Simulation summary

r²SCAN+rVV10 gives a Rb2BeSnTe4(001) slab (Fddd) a surface energy of 0.15 J/m².
HSE06 predicts that LiAgTiO3 (C2/m) has a calculated least direct gap of 3.23 eV, a calculated band gap with spin-orbit coupling of 3.18 eV, a density of 5.27 g/cm³ and an energy above competing phases of 4 meV/atom.
HSE06 gives La2ZrSe5 (Pnma) a calculated band gap of 1.41 eV.
r²SCAN predicts that the (1-10) surface of Sr3CaB8O16 (P-1) has a surface energy of 0.68 J/m².
r²SCAN gives MgCd2ZnSb4 (Pc) (temperature: 300) a lattice thermal conductivity in its best direction at 300 K by the Boltzmann equation in r2SCAN of 1.27 W/(m K), a mean lattice thermal conductivity with one isotope of each element at 300 K by the Boltzmann equation in r2SCAN of 1.10 W/(m K), a share of the heat-carrying phonons' scattering that is by four-phonon collisions at 300 K by the Boltzmann equation in r2SCAN of 12.0 %, a free path beyond which half of the heat is carried at 300 K by the Boltzmann equation in r2SCAN of 74.0 nm, a lattice thermal conductivity along a at 300 K by the Boltzmann equation in r2SCAN of 1.02 W/(m K) and a lattice thermal conductivity along b at 300 K by the Boltzmann equation in r2SCAN of 1.02 W/(m K).
r²SCAN gives Pt2Ga2O7 (C2/m) a bulk modulus of 120 GPa.
HSE06 predicts that ZrSnO4 (P2/c) has a calculated band gap of 4.12 eV.
GGA-PBEsol predicts that a LuScVMoC4(10-10) slab (P-6m2) has a surface energy of 2.27 J/m².
HSE06 gives ThSnNSeI (Pmmn) an energy of formation of -1.31 eV per atom.
r²SCAN predicts that MgMoB4 (P6/mmm) has an energy of formation of -0.32 eV per atom.
HSE06+D3 predicts that Hg3SnTe2F6 (P-3m1) has an energy of formation of -1.58 eV per atom.
r²SCAN+U predicts that YNi4In3O14 (R-3m) has a shear modulus of 118 GPa and a Young's modulus of 300 GPa.
r²SCAN predicts that CaPtAuRhO6 (P2/m) has a volume of 11.9 Å³ per atom.
r²SCAN predicts that CaLu4Hf3N8 (R-3m) has an energy of formation of -1.97 eV per atom.
r²SCAN predicts that Sc2ON (P4/nmm) has a bulk modulus of 198 GPa.
r²SCAN gives a BaGa2SnO6(010) slab (C2/m) a surface energy of 0.84 J/m².
r²SCAN gives Zn (Im-3m) an energy of formation of 0.10 eV per atom.
Boltzmann equation in PET-MAD, on a structure that the potential relaxed and DFT didn't gives CsInTe2 (C2/c) (temperature: 300) a mean width of the phonons, as a share of their frequency, at 300 K by the Boltzmann equation in a learned potential of 18.11 %.
r²SCAN predicts that YIrGe (Pnma) has a density of 10.49 g/cm³, an energy above competing phases of -34 meV/atom, a cohesive energy of 6.06 eV/atom and a states at Fermi level of 0.32 per eV per atom.
r²SCAN predicts that LaCu2BS4 (P3121) (temperature: 300) has a lattice thermal conductivity in its best direction at 300 K by the Boltzmann equation in r2SCAN of 3.72 W/(m K), a mean lattice thermal conductivity with one isotope of each element at 300 K by the Boltzmann equation in r2SCAN of 3.59 W/(m K), a share of the heat-carrying phonons' scattering that is by four-phonon collisions at 300 K by the Boltzmann equation in r2SCAN of 5.2 %, a free path beyond which half of the heat is carried at 300 K by the Boltzmann equation in r2SCAN of 86.1 nm, a lattice thermal conductivity along a at 300 K by the Boltzmann equation in r2SCAN of 3.72 W/(m K) and a lattice thermal conductivity along b at 300 K by the Boltzmann equation in r2SCAN of 3.72 W/(m K).
r²SCAN gives DyYbMg4Cd2 (P-4m2) a bulk modulus of 47 GPa.
r²SCAN+U predicts that Cu3GeTa2NbO11 (C2/c) has a bulk modulus of 217 GPa.
r²SCAN+rVV10 gives Na3TaO4 (P2/c) a bulk modulus of 84 GPa.
r²SCAN+U predicts that Hf2Zr5Ti2O9 (P31m) has an energy of formation of -2.86 eV per atom.